Computed values

amorphous InGaZnO4 with a surface OH density of 6.9 nm⁻², Zn atom (bonded to 2 Cl, and to 2 O of the surface) of intact adsorbed ZnCl2, adsorbate coverage of 0.86 per nm² by HSE06 ΔSCF on r2SCAN+rVV10 geometries (remark: not checked against measurements; one small patch, and a learned potential made the glass; the surface is metastable, as it has a lower form; a bond of the surface opens) => Zn 2p3/2 chemical shift referenced to the zinc atom bonded to 2 Cl in the free ZnCl2 molecule -3.63 eV
methylated a-SiO2 representing SiOCH, with surface densities of 2.8 nm⁻² for Si-CH3 and 1.4 nm⁻² for OH, tricarbonyl(trimethylenemethane)ruthenium adsorbed on a full inhibitor layer of benzoic acid (bound by PhCOOH + OH* → C7H5O2* + H2O; 0.7 per nm²), supercell area 1.45 nm², p_gas = 10 Pa by transition-state theory on r2SCAN+rVV10 (remark: not checked against measurements; one patch of a glass that a learned potential made; the slab may have a lower form; with estimated vibrations) => log10(equilibrium coverage) of the molecularly adsorbed species at 250 °C, as a fraction of sites and with reactions neglected -8.7
reaction CH3N(CH2)CH3* + O* → CH3N(CH)CH3* + OH* on the Ru(0001) surface by rev-vdW-DF2 (remark: not checked against measurements) => ΔrE for separately adsorbed species 0.48 eV